monoclinic LiSrGaN₂ in C2/m, no. 12 (at 300 K) was studied in r2SCAN, where its phonon thermal conductivity along the a axis equals 3.0 W/m·K, its LTC along the b-axis equals 2.6 W/m·K and its phonon thermal conductivity parallel to c equals 2.6 W/m·K. Within r2SCAN, trigonal Y₂O₂(CN₂) in P3̄m1, no. 164 is found to have an rms atomic displacement of yttrium per Cartesian direction at 298 K of 0.069 Å, an rms atomic displacement of carbon per Cartesian direction at 298 K of 0.084 Å, an rms atomic displacement of oxygen per Cartesian direction at 298 K of 0.079 Å and an rms atomic displacement of nitrogen per Cartesian direction at 298 K of 0.100 Å. Conduction-band electrons in trigonal Ca₃Mg₂Cu₂As₄ in P3̄m1, no. 164 was studied in HSE06 + SOC, where its Seebeck coefficient S at T = 900 K and doping concentration 1e+18 cm⁻³ equals -456 uV/K, its Seebeck coefficient S at T = 900 K and doping concentration 1e+19 cm⁻³ equals -474 uV/K, its Seebeck coefficient S at T = 900 K and doping concentration 1e+20 cm⁻³ equals -284 uV/K and its Seebeck coefficient S at T = 900 K and doping concentration 1e+21 cm⁻³ equals -130 uV/K. MnSiN2 in Pna21 was studied in r2SCAN and HSE06, where its effective e33 along the optimum direction equals 0.69 C m⁻², its maximum longitudinal piezoelectric strain coefficient equals 3.2 pC/N, its maximum piezoelectric strain constant in shear equals 4.9 pC/N, its magnitude of the hydrostatic piezoelectric strain constant equals 0.7 pC/N, its largest longitudinal piezoelectric voltage constant equals 32.9 mV m/N and its largest squared electromechanical coupling coefficient for thickness vibration equals 1.4 %. orthorhombic Ti₃GeO₈ in C222, no. 21 was studied in r2SCAN, where its highest polar LO phonon frequency equals 851 cm-1. Within r2SCAN, hexagonal Cu₆WSiS₈ in P6₃mc, no. 186 (at 300 K) is found to have a median free path ℓ of the phonons that carry heat of 160 nm, a median group speed of heat-conducting phonon modes of 2.2 km/s and a τ_median of heat-conducting phonons of 59 ps. Within r2SCAN+rVV10 and r2SCAN, NaSnN in P63mc is found to have a Raman shift of the strongest line of 497 cm-1, a percent of the area under the Raman spectrum due to the strongest band of 49, a differential Raman cross section per unit volume of the strongest line of 600 ×10⁻⁹ per cm per sr, a Raman scattering efficiency dS/dΩ summed over all modes of 1200 ×10⁻⁹ per cm per sr and an average electronic dielectric constant of 7.35. triclinic RbNbO₃ in P1̄, no. 2 (at 300 K) was studied in r2SCAN, where its κL ∥ a (within one 100 nm grain) equals 1.2 W/m·K, its lattice thermal conductivity along the b axis within a single 100 nm grain equals 0.53 W/m·K and its κL ∥ c (within one 100 nm grain) equals 0.45 W/m·K.